Computed values

ReS2Se2V, sheet by PET-OMat-S (machine-learned potential) => mixing energy relative to isostructural VReS4 and VReSe4 sheets -2.624 meV atom⁻¹
ReSSe3V, sheet by MS2 (remark: doubtful: it includes the strain energy of another functional's geometry) => mixing energy relative to isostructural VReS4 and VReSe4 sheets -0.117 meV atom⁻¹